{"compound": "Cu3Au-type NbIr3", "method": "r²SCAN", "ρ_calc [g/cm³]": 18.75, "E_compound − E_competing phases [meV atom⁻¹]": 9, "cohesive energy [eV per atom]": 7.63, "density of states at the Fermi energy [per eV per atom]": 0.31, "experimental value": "density = 18.8 g/cm³ (L12)"}
{"compound": "In3AsS3", "space_group": "Cm", "system": "V_S^0", "method": "r²SCAN", "change in total supercell magnetisation on introducing a vacancy [Bohr magnetons]": 0.00}
{"compound": "Ba2LuAuO4", "space_group": "P4/mmm", "method": "r²SCAN", "ρ_calc [g/cm³]": 7.61, "E_compound − E_competing phases [meV atom⁻¹]": 4, "cohesive energy [eV per atom]": 5.57}
{"compound": "Cs4SrBr6", "space_group": "R-3c", "system": "(12-32) surface", "method": "r²SCAN+rVV10", "surface energy per unit area [J/m²]": 0.25}
{"compound": "LuPtGa5", "space_group": "P4/mmm", "method": "r²SCAN", "ρ_calc [g/cm³]": 9.55, "E_compound − E_competing phases [meV atom⁻¹]": 23, "cohesive energy [eV per atom]": 4.02, "density of states at the Fermi energy [per eV per atom]": 0.32}
{"compound": "KLi2Cu3As2", "space_group": "R-3m", "method": "r²SCAN", "B0 [GPa]": 27}
{"compound": "LaPt6B2", "space_group": "R-3m", "method": "r²SCAN", "B0 [GPa]": 192}
{"compound": "Ag2InTe3", "space_group": "P-1", "system": "spin-paired calculation", "method": "r²SCAN+rVV10", "enthalpy of formation [eV per atom]": -0.19}
{"compound": "In4GeAs2S", "space_group": "I-4", "method": "r²SCAN+rVV10", "total magnetic moment per atom [μB per atom]": 0.00}
{"compound": "Zr4SiC3", "space_group": "P6_3/mmc", "method": "LDA", "ρ_calc [g/cm³]": 6.34, "E_compound − E_competing phases [meV atom⁻¹]": 44, "density of states at the Fermi energy [per eV per atom]": 0.25}
{"compound": "Co2Al3(110) surface", "space_group": "I4/mmm", "method": "r²SCAN", "surface energy per unit area [J/m²]": 1.84}
{"compound": "Ca6HfO8", "space_group": "Fm-3m", "method": "DD-r²SCANH with spin-orbit coupling", "calculated electronic band gap [eV]": 7.34}
{"compound": "ordered Hg0.8Cd0.2Te0.2S0.8", "space_group": "I-4m2", "system": "face: (1 1 10)", "method": "r²SCAN+rVV10, with faces that a learned potential relaxed and DFT didn't", "nanoparticle formation energy ΔEf at a size of 5 nm, using slab models relaxed only with a machine-learned interatomic potential [eV per atom]": -0.211}
{"compound": "AgAlSnSe4", "space_group": "I-4", "method": "r²SCAN", "shear modulus [GPa]": 15, "elastic modulus [GPa]": 40}
{"compound": "Bi2GeTe4", "space_group": "R-3m", "method": "HSE", "calculated electronic band gap [eV]": 0.83, "experimental value": "optical gap = 0.23 eV (298 K)"}
{"compound": "MgCdO2", "space_group": "R-3m", "system": "interstitial Zn", "method": "r²SCAN", "remark": "with the framework broken", "binding energy (BE) of one additional Zn atom [eV]": -4.60}